{"compound": "LiFeS2", "space_group": "I-42d", "method": "PBEsol", "ΔE_f [eV per atom]": -0.7}
{"compound": "CoBiO3", "space_group": "Pm-3m", "experiment": "CoBiO3 (tetragonal, P4mm): ordered moment 2.93 μB (for Co, 300 K)", "method": "HSE06", "computed minimum direct band gap [eV]": 2.641, "largest on-site spin moment [Bohr magnetons]": 0.002}